DFT results

| formula | symmetry | case | theory | remark | result |
|---|---|---|---|---|---|
| Cu(111) with its terrace covered by 1.1 F per nm² | - | etch step *Cu + *F → CuF(g) (the Cu is an adatom, and takes F from the terrace), surface unit cell of 0.88 nm² | r2SCAN+rVV10 | not checked against measurements | ΔEr for forming the separated products 2.88 eV; surface reaction energy before product desorption -0.02 eV; desorption energy (E_des) of the gas-phase product 2.90 eV |
| Si-Si bond scission (Si cluster model: Si(SiH3)F2-SiH3, etchant: 2 × HF, solvent: water) | - | explicit solvation by 3 extra waters, 1 molar etchant in preassociated form, associative channel | DLPNO-CCSD(T)/CBS//B3LYP-D4 plus ωB97M-V/SMD solvation | this method missed its lab check | relative Gibbs energy of the pre-reactive complex (25 °C, separated reactants as zero) 36.7 kJ/mol; activation free energy from the separated reactants to the first transition state (Si–F bond formation) at 25 °C 40.1 kJ/mol; free energy of the adduct intermediate relative to the isolated reactants at 25 °C 38.3 kJ/mol; G_rel of TS2 (Si–Si scission + 3 H transfers, 25 °C, zero at isolated reactants) 104.1 kJ/mol; Gibbs free energy of the product complex relative to the separated reactants at 25 °C -107.7 kJ/mol |
| C vacancy with N in place of Si beside it near the interface of SiO2 on the polar faces of 4H-SiC | - | 3.8 Å from the SiO2/4H-SiC(0001) Si-face interface (interface 1), on the 4H-SiC side | HSE | one site in one model; the defect moves or rebonds away from this site | M_tot (spin) for charge state -2 1 μB; highest Hirshfeld atomic spin density, on C, q = -2 0.53 μB |
| amorphous In-Ga oxide (In:Ga = 1:1) | - | O atom (bonded to 1 In and 2 Ga; 3.16 Å from the defect) at interstitial H (charge -1; as H on metal; nearest metals In at 1.9 Å, In at 2.0 Å, Ga at 2.6 Å, In at 2.9 Å and Ga at 3.4 Å) | r²SCAN | not checked against measurements; a learned potential made the glass; usually not the lowest form at this charge; includes a lasting rearrangement of the glass; without the cell's charged background, about 0.2 eV higher per unit of positive charge; with the core hole its sign may differ | O 1s binding energy shift without final-state effects, relative to the O average in the defect-free film 0.15 eV; initial-state oxygen 1s core-electron binding energy minus that of the same atom without the defect 0.15 eV |
| bare RuAl (110) substrate | - | N atom (bonded to 2 C and Si, and to Ru of the surface) of intact adsorbed SiMe3(NMe2), surface coverage 1.00 nm⁻² | r2SCAN+rVV10 | - | N-C bond distance 1.48 Å; N-Si bond distance 1.82 Å; bond length between adsorbate N and surface Ru 2.40 Å; perpendicular height above the outermost heavy atom of the adsorbate-free substrate 2.6 Å |
| bare cubic TaN(100), distorted | - | reaction MoO2Cl2 → MoO2Cl* + Cl*, 1.54 nm² surface unit cell | optB88-vdW//r2SCAN+rVV10 | r2SCAN+rVV10 missed its lab check on barriers; a higher saddle may lie on the way; a structure isn't fully relaxed; its electronic state is in doubt; the ideal slab's distortion is peculiar to this cell; the saddle may be that of another motion | activation energy Ea referenced to the adsorbed state 0.91 eV; ETS relative to the separated reactants -5.08 eV |
| CHOH on O/Mo(110) at an O precoverage of 6.2 atoms/nm² | - | 1.12 nm² surface supercell | rev-vdW-DF2 | this method missed its lab check on clean surfaces | formation energy relative to CH4(g), H2O(g) and H2(g) 1.20 eV |
| amorphous InGaZnO4 generated with a cooling rate of 270 K/ps | - | Zn atom (neighbours O at 1.95, 2.01 and 2.08 Å; H at 1.64 Å; nearest metal Zn at 3.01 Å; 1.64 Å from the defect) at interstitial H (charge -1; as H on metal; nearest metals Zn at 1.6 Å, Zn at 1.8 Å, In at 2.7 Å, Zn at 3.2 Å and Zn at 3.6 Å) | HSE06 on r2SCAN geometries | such values missed their lab check; a learned potential made the glass; the structure isn't a minimum in HSE06; usually not the lowest form at this charge | C_Q (e²qQ/h) of ⁶⁷Zn -22.9 MHz; EFG asymmetry parameter η 0.75 |
| SrAu3Ge | P4/nmm | r2SCAN structure | LAK | - | ballistic conductance per unit area across the (001) plane 0.549 ×10¹⁵ S/m²; ballistic conductance per unit area across the (100) plane 0.472 ×10¹⁵ S/m²; ballistic conductance per unit area across the (110) plane 0.413 ×10¹⁵ S/m²; ballistic conductance per unit area across the (101) plane 0.560 ×10¹⁵ S/m²; ballistic conductance per unit area across the (111) plane 0.522 ×10¹⁵ S/m² |
| lithium–bismuth neutral-atom pair in isolation | - | lowest-lying state found, measured from the free-atom dissociation limit | scalar-relativistic PBE0 | not checked against measurements; lacks spin-orbit coupling, which matters here | E_int at R = 1.3 Å 13.57 eV; E_int at R = 1.4 Å 9.532 eV; E_int at R = 1.5 Å 6.784 eV; E_int at R = 1.6 Å 4.762 eV; E_int at R = 1.8 Å 1.863 eV; E_int at R = 2 Å 0.242 eV |
| 2×1-reconstructed Si(001), otherwise H-terminated | - | reaction SiHCl3(g) → SiCl3* + H* (dissociative adsorption; SiCl3 goes to the Si atom and H to the Ge atom) at the two atoms of one dimer (bare Si and bare Ge), surface cell area 2.36 nm² | ωB97M-V//r2SCAN+rVV10 | r2SCAN+rVV10 missed its lab check on barriers | Ea (relative to the adsorbed state) 0.79 eV; ETS relative to separated reactants 0.26 eV; activation energy for the back reaction 2.61 eV; Ea,overall (largest energy increase from any state to a later one) 0.79 eV |
| anatase TiO2(101), initially without adsorbates, modified by swapping 0.9 O per square nanometre for 2 Br apiece | - | surface unit cell of 1.16 nm² | r2SCAN+rVV10 | - | mean Bader charge before modification of surface Ti bonded to 1 Br of the added atoms 2.31 e; ⟨q_Bader⟩ after modification, surface Ti coordinated by 1 added Br 2.27 e; initial mean bond distance to back-bonded O neighbours, intact bonds, for surface Ti that takes up 1 added Br 1.950 Å; ⟨d(Ti–O)⟩ of the intact back bonds after modification for surface Ti bonded to 1 of the added Br atoms 1.944 Å |
| monoclinic ordered In0.125Al0.875N | Cm | substitutional tantalum impurity at the indium site (Ta_In), chemically ordered alloy | DD-RSH-CAM | - | minimum Ta–N interatomic distance in charge state -1 1.93 Å; Ta off-site displacement, q = -1 0.28 Å |
| ZnMe2 adsorbed on α-cristobalite SiO2(101) with 2.4 OSiMe3 and 2.4 OH per nm² | - | undissociated, 0.61 molecules/nm² | r2SCAN+rVV10 | distant slab atoms move, so it may depend on the cell's size; one of several forms of this termination | closest bonding distance of adsorbate Zn to surface O 2.48 Å; largest Δr(Zn–C) upon adsorption 0.016 Å |
| surface product of Ru(CpEt)2 + O-H* → O-Ru(CpEt)* + HCpEt on a-Al2O3 with 7.2 OH sites per square nanometer | - | H2 adsorbed, at a gas pressure of 10 Pa, in a 1.11 nm² simulation cell | transition-state theory on r2SCAN+rVV10 | not checked against measurements; one patch of a glass that a learned potential made; the adsorbed molecule has a nearly broken bond; the slab has a lower form | base-10 logarithm of the equilibrium fractional coverage of the intact adsorbate at 250 °C, without reactions -9.3 |
| SiCl4 adsorbate on Mo3Si(110), Si-terminated | - | - | detailed balance with unit sticking on rev-vdW-DF2 | this method missed its lab check on binding energies | log10(k_des/s⁻¹) at 200 °C 11.7; log10(k_des/s⁻¹) at 300 °C 12.3; log10(k_des/s⁻¹) at 400 °C 12.7 |
| interstitial Mg in amorphous Ta2O5 | - | charge state q = +2, electron chemical potential at midgap, average over the cells' most stable sites | HSE06 on r2SCAN geometries | not checked against measurements; a learned potential made the glass | E_sol (ref. free Mg atom) -6.42 eV |
| bare W(110) | - | reaction SiMe3(OMe) → SiMe3* + OMe* (SiMe3(OMe) = methoxytrimethylsilane), 1.13 nm² cell | optB88-vdW//r2SCAN+rVV10 | not checked against measurements | reaction energy with the products still adsorbed and the surface annealed, referenced to the separated reactants -1.70 eV |
| gas-phase dissociative ionization e⁻ + FeCpH(CO)2 → FeCpH(CO)⁺ (rearranged) + CO + 2 e⁻ | - | - | B2GP-PLYP-D3(BJ)//ωB97X-D3(BJ) | not checked against measurements | thermochemical onset at 0 K 9.61 eV |
| beta-Si3N4 | P63/m | Ge on N's site, charge -2, spin 1/2, on the N site with 3 Si at a mean 1.74 Å, about Cs symmetry, nucleus: Si with 4 N at 1.72 to 1.74 Å, 4.54 Å from the atom with the most spin | DD-PBE0 on HSE06 geometries | this charge is never the stable one | N↑ − N↓ in the atom's Voronoi cell 0.019 electrons |
| gas-phase dissociative ionization e⁻ + Ir(hfac)(CO) → Ir(CO) + hfac⁺ (rearranged) + 2 e⁻ | - | hfac: hexafluoroacetylacetonato | ωB97M-V//ωB97X-D3(BJ) | not checked against measurements | thermochemical onset at 0 K 13.65 eV |
| a-HfO2 with a surface OH coverage of 6.7 per nm² | - | reaction O-H* + Hf(MeCp)2Me(OMe) → O-Hf(MeCp)2Me* + MeOH (Hf(MeCp)2Me(OMe) = methoxo(methyl)bis(methylcyclopentadienyl)hafnium) at a full inhibitor layer of butylphosphonic acid (bound by BuPO3H2 + OH* → PC4H10O3* + H2O; 3.3 per nm²), less one molecule per cell,, at a gas pressure of 10 Pa, in a 1.19 nm² simulation cell | transition-state theory on HSE06-D3(BJ)//r2SCAN+rVV10 | not checked against measurements; a product has no bond to the surface, and might desorb; from a constrained structure, not a true saddle; one patch of a glass that a learned potential made; with estimated vibrations | log10 of the site-normalized net reaction rate in s⁻¹ at 150 °C, with competing channels neglected -1.9; log10 of the site-normalized net reaction rate in s⁻¹ at 250 °C, with competing channels neglected -1.8; log10 of the site-normalized net reaction rate in s⁻¹ at 350 °C, with competing channels neglected -2.2 |
| gas-phase reaction Zn(NHtBu)2 → Zn(NH2)(NHtBu) + Me2C=CH2 | - | - | ωB97M(2)//PBE0-D3(BJ) | not checked against measurements | ΔH‡ (298 K), one step 274.8 kJ/mol |
| amorphous mixed oxide of indium, gallium and zinc in the atomic proportions 1:1:2 | - | O atom (bonded to 1 In, 1 Ga and 2 Zn; 3.62 Å from the defect) at interstitial H (charge +1; as a hydroxyl; nearest metals Zn at 2.3 Å, Zn at 2.5 Å, Ga at 2.5 Å, In at 2.9 Å and Ga at 3.0 Å) | LAK on r2SCAN geometries | such values missed their lab check; a learned potential made the glass; the sign means little, as η is near 1 | NQCC C_Q for ¹⁷O -2.36 MHz |